Computed values

* ZrCo3Si2 (P6/mmm): GGA-PBEsol density of states within about 0.2 eV of the Fermi energy 0.613 states/eV per atom, arithmetic mean of the Voigt and Reuss shear moduli 139.1 GPa, E_Hill 344.5 GPa, stiffness matrix element C11 397.9 GPa, stiffness matrix element C12 95.79 GPa, stiffness matrix element C13 137.3 GPa
* Co2 Ge1 Ti1 (Fm-3m), (110) biaxial strain, ε = +1%: vdW-DF-cx calculated bandgap energy 0.00 eV
* ordered In0.25Al0.75Sb0.5As0.5 (Cm), (010) biaxial strain, ε = -0.8%: r2SCAN+D4 E(ε) − E(0) 1.380 meV/atom, mean in-plane normal stress in the tension-positive convention -1.026 GPa
* Al3 As1 P2 (I-4m2), (001) biaxial strain, ε = +1.5%: HSE06 hybrid DFT calculated direct band gap 2.574 eV, E(ε) − E(0) 3.772 meV/atom, mean in-plane normal stress in the tension-positive convention 1.912 GPa
* Mg2LaAg2 (I4/mmm): r2SCAN+SOC density of states within about 0.2 eV of the Fermi energy 0.657 states/eV per atom
* Au1 Bi1 Ge1 (P3m1): SOGGA V/N 22.8 Å³ per atom
* Ag2 Al1 Sb1 Te4 (I-4): GGA-PBEsol (remark: doubtful) direction-averaged optical dielectric constant 13.03, long-wavelength refractive index n∞ averaged over polarisation directions 3.610
* B2 N1 P1 (Pmn2_1): GFN1-xTB (tight binding) V/N 8.8 Å³ per atom